Simulation summary

[r2SCAN] Zr2N [P42/mnm, No. 136], lattice parameters set to Ti2N values: density of states within about 0.2 eV of the Fermi level = 0.484 states/eV per atom
[PBEsol] LaPt2Ge2 [I4/mmm, No. 139], lattice parameters set to LaFe2Ge2 values: density of states within about 0.2 eV of the Fermi level = 0.727 states/eV per atom
[HSE06] CeTeCl [P4/nmm, No. 129]: density of states within about 0.2 eV of the Fermi level = 1.374 states/eV per atom, spin polarisation near the Fermi level = 100 %, largest spin moment on one atom = 0.989 μB
[PBEsol] Mn4STe3 [R3m, No. 160] (remark: not the ground state): density of states within about 0.2 eV of the Fermi level = 0.648 states/eV per atom, spin polarisation near the Fermi level = -41.53 %, largest spin moment on one atom = 4.314 μB
[HSE06] Sc3CoIn2 [P4/mmm, No. 123], under biaxial strain of +1.2% in the (110) plane: density of states within about 0.2 eV of the Fermi level = 0.267 states/eV per atom, largest spin moment on one atom = 1.820 μB, energy relative to the unstrained cell = 2.748 meV/atom, mean in-plane stress, positive in tension = 1.827 GPa
[HISS] NiAsS [Pmn21]: density of states within about 0.2 eV of the Fermi level = 0.395 states/eV per atom
[r2SCAN] CaLaIn4 [Imm2, No. 44], uniaxial [100] strain of -3%: density of states within about 0.2 eV of the Fermi level = 0.496 states/eV per atom, energy relative to the unstrained cell = 5.743 meV/atom, uniaxial stress, positive in tension = -2.203 GPa
[PBEsol] KSr3Zn2 [P4mm]: density of states within about 0.2 eV of the Fermi level = 0.860 states/eV per atom, shear modulus (Hill average) = 9.82 GPa, Young's modulus (Hill average) = 24.08 GPa, elastic constant C11 = 34.97 GPa, elastic constant C12 = 4.92 GPa, elastic constant C13 = 7.59 GPa
[HSE06] MoZn2Al [P4/mmm, No. 123]: density of states within about 0.2 eV of the Fermi level = 0.408 states/eV per atom, mean Fermi velocity = 4.939 10⁵ m/s
[LAK] SnCd3SSe3 [R3m, No. 160], at a pressure of 1.5 GPa: density of states within about 0.2 eV of the Fermi level = 0.085 states/eV per atom
[r2SCAN+rVV10] TaMoS3Te [P3m1, No. 156], under biaxial strain of +1% in the (0001) plane (remark: doubtful: a missing or small moment may come from starting with too little spin, or none): density of states within about 0.2 eV of the Fermi level = 0.603 states/eV per atom, largest spin moment on one atom = 0.000 μB
[WC] ZnZr2Ti [P4/mmm, No. 123]: density of states within about 0.2 eV of the Fermi level = 1.132 states/eV per atom, mean Fermi velocity = 2.633 10⁵ m/s
[MS2] ScCuNiSn [F-43m, No. 216]: density of states within about 0.2 eV of the Fermi level = 0.400 states/eV per atom, mean Fermi velocity = 4.574 10⁵ m/s
[PBEsol] HgSbP [P3m1, No. 156]: density of states within about 0.2 eV of the Fermi level = 0.293 states/eV per atom, mean Fermi velocity = 9.548 10⁵ m/s, shear modulus (Hill average) = 18.27 GPa, Young's modulus (Hill average) = 48.51 GPa, elastic constant C11 = 89.86 GPa, elastic constant C12 = 24.73 GPa
[HSE06] BaZn2AgGe [I4mm, No. 107]: density of states within about 0.2 eV of the Fermi level = 0.331 states/eV per atom
[LDA] ScTa2Zn6 [P6/mmm, No. 191]: density of states within about 0.2 eV of the Fermi level = 0.607 states/eV per atom
[WC] Ba2CuZn [R3m, No. 160]: density of states within about 0.2 eV of the Fermi level = 0.831 states/eV per atom, mean Fermi velocity = 3.965 10⁵ m/s
[HSE06] CoNiFe [Imm2, No. 44]: density of states within about 0.2 eV of the Fermi level = 0.389 states/eV per atom, spin polarisation near the Fermi level = -44.62 %, largest spin moment on one atom = 3.315 μB
[rev-vdW-DF2] TiPtSi [P63mc]: density of states within about 0.2 eV of the Fermi level = 0.336 states/eV per atom, energy relative to the F-43m structure = 26.62 meV/atom
[r2SCAN+rVV10] hexagonal titanium diboride, uniaxial [11-20] strain of -0.75%: density of states within about 0.2 eV of the Fermi level = 0.130 states/eV per atom, energy relative to the unstrained cell = 1.041 meV/atom, uniaxial stress, positive in tension = -5.019 GPa
[PBEsol] barium hexafluoroiridate(IV) [R-3m, No. 166], under biaxial strain of -1.5% in the (11-20) plane: density of states within about 0.2 eV of the Fermi level = 0.912 states/eV per atom, spin polarisation near the Fermi level = -97.84 %, largest spin moment on one atom = 0.548 μB, energy relative to the unstrained cell = 1.915 meV/atom, mean in-plane stress, positive in tension = -1.593 GPa
[r2SCAN] La3Ga2 [I4/mmm, No. 139], lattice parameters set to La3Cd2 values: density of states within about 0.2 eV of the Fermi level = 1.183 states/eV per atom
[PBEsol] TiNbMo2O6 [R3, No. 146]: density of states within about 0.2 eV of the Fermi level = 0.671 states/eV per atom, spin polarisation near the Fermi level = -16.23 %, largest spin moment on one atom = 0.338 μB
[r2SCAN-L] MgHfPd2 [Fm-3m]: density of states within about 0.2 eV of the Fermi level = 0.586 states/eV per atom, mean Fermi velocity = 6.047 10⁵ m/s
[HSEsol] SnAs3 [Pmm2, No. 25]: density of states within about 0.2 eV of the Fermi level = 0.241 states/eV per atom
[r2SCAN] Y2Fe2CSi2 [C2/m], at 1.5 GPa: density of states within about 0.2 eV of the Fermi level = 0.428 states/eV per atom
[HSEsol] ScTaTi2P2 [I4mm, No. 107]: density of states within about 0.2 eV of the Fermi level = 0.283 states/eV per atom
[HSE06] MgIrZn2 [P4/mmm, No. 123]: density of states within about 0.2 eV of the Fermi level = 0.343 states/eV per atom, mean Fermi velocity = 7.310 10⁵ m/s, shear modulus (Hill average) = 53.19 GPa, Young's modulus (Hill average) = 139.8 GPa, elastic constant C11 = 163.3 GPa, elastic constant C12 = 111.8 GPa
[HSE12s] TiNiCuAl [F-43m], +1% biaxial strain in the (001) plane, other dimensions held: density of states within about 0.2 eV of the Fermi level = 0.353 states/eV per atom, mean Fermi velocity = 4.486 10⁵ m/s, energy relative to the unstrained cell = 2.689 meV/atom, mean in-plane stress, positive in tension = 3.255 GPa
[LDA] dinickel germanide [P63/mmc, No. 194], under biaxial strain of -0.5% in the (11-20) plane: density of states within about 0.2 eV of the Fermi level = 0.603 states/eV per atom
[PBEsol] Ca2LaAlN [P4/mmm, No. 123], lattice parameters set to Ca2LaInN values: density of states within about 0.2 eV of the Fermi level = 1.000 states/eV per atom, Drude plasma energy (mean over directions) = 2.877 eV, Drude plasma energy (in the basal plane) = 2.921 eV, Drude plasma energy (along c) = 2.787 eV, resistivity times mean free path, ρλ (mean over directions) = 17.88 10⁻¹⁶ Ω m², resistivity times mean free path, ρλ (in the basal plane) = 19.12 10⁻¹⁶ Ω m²
[r2SCAN+rVV10] SrPdRuGe2 [I-4m2], on the lattice of SrNiRuGe2: density of states within about 0.2 eV of the Fermi level = 0.291 states/eV per atom